First-principles data

Hf substituting for Zr (8-fold site) in Zr5Pb3 in P63/mcm (10% Hf) was studied in r²SCAN, where its density of states within about 0.4 eV of the Fermi energy equals 0.653 states/eV per atom.
Cd substituting for Pd in Pd2B in Pnnm (1 in 16) was studied in HSE06, where its density of states within about 0.4 eV of the Fermi energy equals 0.196 states/eV per atom.
A Ta_Ti center in L12 TiAl3 (1 in 8) was studied in HISS, where its density of states within about 0.4 eV of the Fermi energy equals 0.425 states/eV per atom.
Sc6P3As2Sb in P-1 was studied in HSE06, where its density of states within about 0.4 eV of the Fermi energy equals 0.103 states/eV per atom.
ordered Zr0.5Ti0.5Sb in #4 was studied in TM, where its density of states within about 0.4 eV of the Fermi energy equals 0.556 states/eV per atom.
A Co_Ir^{0} center in Co1 F6 Ir1 in #148 (32-atom cell) was studied in LDA, where its density of states within about 0.4 eV of the Fermi energy equals 0.901 states/eV per atom, its spin polarization around the Fermi energy equals -48.38 %, its net spin magnetization integrated over the cell equals 18.75 μB and its largest local spin magnetic moment μ_spin equals 2.814 μB.
SrCa4Ag2 in P21/m was studied in HSEsol, where its density of states within about 0.4 eV of the Fermi energy equals 0.688 states/eV per atom.
A neutral B interstitial in Cr4BiSe8 in R-3m (26-atom cell) was studied in r2SCAN+rVV10, where its density of states within about 0.4 eV of the Fermi energy equals 0.255 states/eV per atom, its spin polarization around the Fermi energy equals 57.76 %, its net spin magnetization integrated over the cell equals 23.36 μB and its largest local spin magnetic moment μ_spin equals 3.245 μB.
Within HSE06, Hf substituting for Co in Co2ZrSi2 in I4/mmm (1 in 10) is found to have a density of states within about 0.4 eV of the Fermi energy of 0.327 states/eV per atom.
Ge1 Zr2 in #140 was studied in MS2, where its density of states within about 0.4 eV of the Fermi energy equals 0.568 states/eV per atom.
A Sn_Ga center in Ca1 Ga2 Pd1 Pt1 in #119 (1 in 10) was studied in r²SCAN, where its density of states within about 0.4 eV of the Fermi energy equals 0.472 states/eV per atom.
Cu substituting for Ir (site 2 of 5) in Ru9Ir5 in P3m1 (20% Cu) was studied in r²SCAN, where its density of states within about 0.4 eV of the Fermi energy equals 0.832 states/eV per atom.